Task: estimate the r²SCAN result for LaY3Pt2 in Pmc21.
Answer: number of electrons in occupied 5d states per Pt atom 8.9 and occupied Pt 5d band center relative to the Fermi level -3.56 eV

Task: estimate the r²SCAN result for YHfAl4 in F-43m, cubic.
Answer: elastic stiffness C11 233 GPa, elastic stiffness C12 40.3 GPa and elastic stiffness C44 79.1 GPa

Q: What does r²SCAN give for Ta5Nb6Au in Immm?
A: The density of states at the Fermi level is 0.90 per eV per atom.

Task: estimate the r2SCAN+U shifted to the HSE06 gap result for Ra2CrF6 in Cmce, orthorhombic.
Answer: refractive index for 589 nm light polarised parallel to the a-axis 1.60, real part of the refractive index for E ∥ b at 589 nm 1.64 and c-axis refractive index at 589 nm 1.64